Computed values

| Crystal | Symmetry | Case | Functional | Remark | Result |
|---|---|---|---|---|---|
| α-cristobalite SiO2(101) slab bearing 4.9 single silanols (≡Si-OH) per square nanometer of surface | - | band of the Si-O stretch of OH bonded to Si (mixed with the bend of OH bonded to Si; motion of the slab's own bonds; 5 modes per cell) at the reacting site before the step O-H* + Si(nPr)Cl3 → O-Si(nPr)Cl2* + HCl, cell area 1.6 nm² | rev-vdW-DF2 | - | mean length of the stretching bonds 1.644 Å |
| amorphous Si2N2O | - | reaction Si-O + CH3OH → Si-OCH3 + H-O of one molecule with one Si-O bond, at one 1.61 Å bond picked as typical, with the attacked Si bonded to 3 O and 1 N, and the leaving O to 2 Si at an angle of 114° to the bond, at the transition state | r2SCAN+rVV10 | a learned potential made the glass; the attacked bond doesn't fully break | imaginary wavenumber with the rest of the glass held still 826 cm-1; distance from the attacked Si to the leaving O 1.76 Å; distance from the attacked Si to the molecule's O 1.81 Å; distance from the molecule's O to the transferred H 1.36 Å; distance from the leaving O to the transferred H 1.11 Å |
| amorphous In-Ga-Zn oxide (In:Ga:Zn = 2:1:1) | - | In atom (with a share of the trapped electrons; neighbours O at 2.11, 2.13, 2.26, 2.42 and 2.47 Å; nearest metal In at 2.79 Å; 2.28 Å from the defect) at an O vacancy holding one H (charge -1; as H on metal; the missing O was bonded to 3 In and 1 Zn; nearest metals In at 1.8 Å, In at 2.1 Å, Zn at 2.2 Å, In at 2.3 Å and Ga at 3.2 Å) | HSE06 on r2SCAN geometries | such values missed their lab check, which had only other elements; a learned potential made the glass; it may ionize in a larger cell; metals trap two of the electrons, and in HSE06 such forms are almost never as stable as charge +1 | quadrupole coupling C_Q of ¹¹⁵In -353 MHz; field-gradient asymmetry η 0.82 |
| wurtzite gallium nitride | P63mc, No. 186 | complex of Be replacing Ga and F replacing N (Be_Ga–F_N), M_tot = 1 μ_B at q = 0, M_tot = 0 μ_B at q = -1 | DFT (r2SCAN) | one charge is never the lowest (negative U) | mass-weighted displacement ΔQ between the charge states (0/-1) 3.57 amu^½ Å; largest displacement of an atom between the charge states (0/-1) 0.30 Å |